DFT results

monoclinic Ta2Mg2CuO8 (C2/c) by r2SCAN shifted to the HSE06 gap → refractive index at long wavelengths 1.93, electronic permittivity 3.72, refractive index at 589 nm 1.96, birefringence at long wavelengths 0.076, birefringence at 589 nm 0.082, Abbe number 42
tetragonal Au9CuMn2 (P4/mmm) by r²SCAN → states at Fermi level with spin-orbit coupling 0.36 per eV per atom
tetragonal Al2CS (P-4m2) by r²SCAN → mean Bader basin volume (Al) 5.0 Å³, mean Bader basin volume (C) 23.6 Å³, mean Bader basin volume (S) 27.3 Å³
tetragonal Rh2TiHf3 (P4/mmm) by r²SCAN → field gradient Vzz (Ti) 4.92 ×10²¹ V/m², field gradient's asymmetry (Ti) 0.00, quadrupole coupling size (Ti) 29.4 MHz, highest NQR line (Ti) 6.30 MHz, field gradient Vzz (Rh) -5.88 ×10²¹ V/m², field gradient's asymmetry (Rh) 0.00